orthorhombic GeSn2SiO8 [Cmm2], on the lattice of HfSn2SiO8 by DFT-PBEsol → average nearest-neighbor distance ⟨d_NN⟩ 1.914 angstrom, mean bond length between the Ge site and its 6 nearest neighbours 1.965 angstrom
Sn2SiC [Pmm2] by DFT (r2SCAN) → calculated band gap E_g 0.0 eV
LaInScAlO6 [I-4] by DFT-PBE (remark: doubtful: it includes the strain energy of another functional's geometry) → formation energy -2.7 eV atom⁻¹
α-quartz GeO2 [P3_121], +1.5% uniaxial strain along [11-20] by GW (G0W0 from PBE) → calculated direct band gap 5.755 eV [experiment: unstrained GeO2 (hexagonal, quartz type, P3121): band gap 6.6 eV]